Computed values

At the B3LYP-D4/C-PCM with no outer waters level, aqueous [Zn(C5H5N)(H2O)5]²⁺ (octahedral, singlet, ligand bound by 1 ring N; ligand, in any protonation state: pyridine) shows a distance from the Zn center to the ligand's coordinated ring nitrogen of 2.086 angstrom, a min. Zn–water bond length of 2.148 angstrom and a max. zinc–water bond length r(Zn–O$_{w}$) of 2.160 angstrom.
According to B3LYP-D4/C-PCM with no outer waters, the dication [Zn(C$_{7}$H$_{6}$N$_{2}$)(H$_{2}$O)$_{5}$]²⁺ in water (octahedral, singlet, ligand bound by 1 ring N, protonated at ring N; ligand, in any protonation state: benzimidazole) has a distance from the Zn center to the ligand's coordinated ring nitrogen of 2.053 angstrom, a min. Zn–water bond length of 2.156 angstrom and a max. zinc–water bond length r(Zn–O$_{w}$) of 2.167 angstrom.
At the B3LYP-D4/C-PCM with no outer waters level, [Zn(CH$_{2}$N$_{5}$)(H$_{2}$O)$_{5}$]+ in aqueous media (octahedral, singlet, ligand bound by 1 ring N; ligand, in any protonation state: 5-aminotetrazolate) shows a distance from the Zn center to the ligand's coordinated ring nitrogen of 2.068 angstrom, a min. Zn–water bond length of 2.122 angstrom and a max. zinc–water bond length r(Zn–O$_{w}$) of 2.182 angstrom.